First-principles data

A neutral N vacancy (site 3 of 3) in In2NP in P3m1 (36-atom cell, from the pure elements) was studied in MACE-MPA-0 (machine-learned potential), where its ΔEf equals 0.3 eV.
Y6As5S in C2/m was studied in HISS, where its density of electronic states g(E) within roughly 0.4 eV on either side of the Fermi level equals 0.143 states/eV per atom.